DFT results

Crystal & Symmetry & Case & Functional & Result \\
\hline
Sb2STe2 & P2/m & +2% uniaxial strain along [010] & PET-MAD-S 1.6+D3(BJ) (machine-learned potential) & energy difference ΔE with respect to the unstrained lattice 1.946 meV/atom; uniaxial stress (tension positive) 1.005 GPa \\
rutile tin dioxide & - & under +1.5% shear between [110] and [001] & PBEsol & energy difference ΔE with respect to the unstrained lattice 0.629 meV/atom; shearing stress 1.366 GPa \\